Simulation summary

Q: What does PBE+D3(BJ) give for tetradymite-type Sb2SeTe2 (+1.5% uniaxial deformation along [11-20])?
A: The strain-induced change in total energy is 1.171 meV atom⁻¹ and the σ (uniaxial, tension positive) is 0.849 GPa.